compound & system & method & remark & energetically favoured charge state with E$_F$ at the top of the GaAs valence band [e] & most stable defect charge when the Fermi energy is at the bottom of the GaAs conduction band [e] \\
\hline
Ga_As near the Al$_2$O$_3$/As-terminated GaAs(001) interface & 6.5 Å into the GaAs from interface 2, the lower As-terminated (001) face of GaAs against Al2O3, at a site bonded to 4 Ga & TASK & one site in one model; shallow levels aren't counted & 0.00 & -2 \\
interstitial H near the pseudomorphic Al$_{0.25}$Ga$_{0.75}$As/GaAs(001) interface & interface 1, 0.1 Å into the GaAs, charge-dependent bonding: 1 As + 1 Ga (q = +1), 1 Ga (q = -1) & HSE & one site in one model; shallow levels aren't counted & 1 & -1 \\
Ga_As near the HfO$_2$/GaAs(110) interface & 3.1 Å from interface 1 toward the GaAs bulk, top (110) GaAs/HfO$_2$ boundary, bonds to 4 Ga & HISS & one site in one model; shallow levels aren't counted; includes a wider rearrangement of the stack & 2 & -2 \\